OH-terminated amorphous SiO₂ (4.1 OH nm⁻²), band of the rock of CH3 bonded to N (the lower in wavenumber of 2 such; 4 modes per cell) at the reacting site after the step O-H* + Hf(NEtMe)4 → O-Hf(NEtMe)3* + HNEtMe, 1.5 nm² supercell by r2SCAN+rVV10 (remark: such values missed their lab check in r2SCAN+rVV10; one small patch, and a learned potential made the glass; the product may have lower forms) → ν̃_harm of the band's lowest-wavenumber component 1106 cm^-1, harmonic wavenumber of the highest mode in the band 1130 cm^-1
H-passivated Ge(100)-2×1 surface made up of H–Ge–Ge–H dimers, band of the antisymmetric C-H stretch of CH3 bonded to N (6 modes per cell) at the reacting site after the step Ge-H* + Hf(NEtMe)4 → Ge-Hf(NEtMe)3* + HNEtMe, 1.3 nm² supercell by r2SCAN+rVV10 (remark: the product may have lower forms) → ν̃_harm of the band's lowest-wavenumber component 2968 cm^-1, harmonic wavenumber of the highest mode in the band 3014 cm^-1, harmonic IR band position for out-of-plane polarization 2999 cm^-1, harmonic IR band position for light polarized parallel to the surface 2981 cm^-1
fully passivated Si(100)-2×1 with one NH₂ on each dimer atom along one side of the row and one H on each along the other, band of the scissor of NH2 bonded to Si (3 modes per cell) at the reacting site after the step N-H* + MoO2Cl2 → N-MoO2Cl* + HCl, 1.2 nm² supercell by r2SCAN+rVV10 (remark: the product may have lower forms) → ν̃_harm of the band's lowest-wavenumber component 1549 cm^-1, harmonic wavenumber of the highest mode in the band 1571 cm^-1
H-terminated 4H-SiC(0001) (one H per surface Si atom), band of the umbrella of CH3 bonded to Si (3 modes per cell) at the reacting site after the step Si-H* + SiMe3(NMe2) → Si-SiMe3* + HNMe2, 1.0 nm² supercell by r2SCAN+rVV10 (remark: the product may have lower forms) → ν̃_harm of the band's lowest-wavenumber component 1254 cm^-1, harmonic wavenumber of the highest mode in the band 1272 cm^-1, harmonic IR band position for out-of-plane polarization 1272 cm^-1, harmonic IR band position for light polarized parallel to the surface 1254 cm^-1
clean Ru(0001), band of the antisymmetric C-H stretch of CH3 bonded to Si (2 modes per cell) at the reacting site before the step Cl* + SiMe3* → SiMe3Cl (earlier: SiMe3Cl dissociates at its bond to Cl), 1.0 nm² supercell by r2SCAN+rVV10 (remark: such values missed their lab check in r2SCAN+rVV10) → ν̃_harm of the band's lowest-wavenumber component 3084 cm^-1, harmonic wavenumber of the highest mode in the band 3109 cm^-1
Al₂O₃(0001) (α phase, bare surface), band of the C-H stretch of CH3 bonded to N (the 3rd highest in wavenumber of 3 such; 2 modes per cell) at the reacting site after the step SiMe3(NMe2) → SiMe3* + NMe2*, 1.4 nm² supercell by r2SCAN+rVV10 (remark: such values missed their lab check in r2SCAN+rVV10; the product may have lower forms) → ν̃_harm of the band's lowest-wavenumber component 2856 cm^-1, harmonic wavenumber of the highest mode in the band 2863 cm^-1
hydroxylated (001) surface of monoclinic HfO₂ with 7.6 bridging OH groups per nm², band of the antisymmetric deformation of CH3 bonded to Si (6 modes per cell) at the reacting site after the step O-H* + SiMe3(NMe2) → O-SiMe3* + HNMe2, 1.1 nm² supercell by r2SCAN+rVV10 (remark: such values missed their lab check in r2SCAN+rVV10; the product may have lower forms) → ν̃_harm of the band's lowest-wavenumber component 1432 cm^-1, harmonic wavenumber of the highest mode in the band 1465 cm^-1, harmonic IR band position for out-of-plane polarization 1459 cm^-1, harmonic IR band position for light polarized parallel to the surface 1450 cm^-1
(0001)-oriented β-Si₃N₄ with 6.0 NH₂ and 6.0 NH surface species per nm², band of the umbrella of CH3 bonded to Si (3 modes per cell) at the reacting site after the step N-H* + SiMe3Cl → N-SiMe3* + HCl, 1.5 nm² supercell by r2SCAN+rVV10 (remark: such values missed their lab check in r2SCAN+rVV10; the product may have lower forms) → ν̃_harm of the band's lowest-wavenumber component 1251 cm^-1, harmonic wavenumber of the highest mode in the band 1263 cm^-1, harmonic IR band position for out-of-plane polarization 1260 cm^-1, harmonic IR band position for light polarized parallel to the surface 1253 cm^-1